{"compound": "Al₂Ga₂Ca(1 0 0) surface", "space_group": "P4/nmm, No. 129", "system": "4.3 Å film", "method": "WC", "remark": "doubtful: it includes the strain energy of another functional's geometry", "surface energy [J/m2]": 0.9}
{"compound": "Ba2InTe4", "space_group": "P21/m", "system": "(100) surface, 7.8 Å film", "method": "r2SCAN+SOC", "density of states within about 0.2 eV of the Fermi level [states/eV per atom]": 0.105}